Simulation summary

ZnCd₂SeTe₂ in Cm, No. 8; MACE-MPA-0 (machine-learned potential); frequency of the lowest Γ-point optical mode (negative values denote imaginary frequencies) 39.86 1/cm
Sc-Pd compound Sc₃Pd₇ in P-1, No. 2, Cd at the Pd position (Cd_{Pd}) (site 4 of 4), 1-in-21 replacement; MACE-MPA-0 (machine-learned potential); ΔE_sub 0.58 eV
Hf-Rh-Co-Ga compound HfRhCoGa in F-43m, No. 216; MS0; magnetic moment per atom 0.25 μ_B/atom
BaCuBiAs in P4/nmm, (100) surface, 8.7 Å film; HSE06 hybrid DFT; mean density of states in a window of roughly ±0.2 eV centred on EF 0.271 states/eV per atom
strontium lanthanum silver germanide (SrLaAg₂Ge₂) in P-3m1, No. 164, (11-20) facet, film 4.5 angstroms in thickness; EV93; workfunction 2.76 eV
Ru2CoAl3 in P4/mmm, (101) surface, 11.1 Å film; DFT (PBEsol); theoretical electronic band gap 0.00 eV
Ni-Cu-Al compound Ni₂Cu₄Al in R3m, No. 160, (11-20) facet, film 3.8 angstroms in thickness; DFT (PBEsol) (remark: doubtful); DOS spin polarization near EF -35.92 %
yttrium indium telluride (Y₁₀In₃Te₃) in P-62m, No. 189, neutral In monovacancy (V_{In}), pure-element reservoirs, 32-atom supercell; PET-OMat-S (machine-learned potential); ΔEf 2.34 eV
scandium tin bismuth nitride (Sc₄SnBiN₂) in P-6m2, No. 187, neutral antisite Sn on the Sc sublattice (Sn_{Sc}) (site 1 of 2), 32-site supercell; r²SCAN+SOC; mean density of states in a window of roughly ±0.4 eV centred on EF 0.422 states/eV per atom
Zr2MoGe2 in P4/mbm; PBEsol+DMFT; theoretical electronic band gap 0.00 eV
(110) NbTi₂CN₂ surface in I4mm, No. 107, film 4.3 angstroms in thickness; PET-OMat-S (machine-learned potential); γ_surf 1.26 J m-2
barium copper antimonide (BaCu₂Sb₂) in P4/nmm, No. 129, (100) facet, film 6.9 angstroms in thickness; DFT-LDA; theoretical electronic band gap 0.00 eV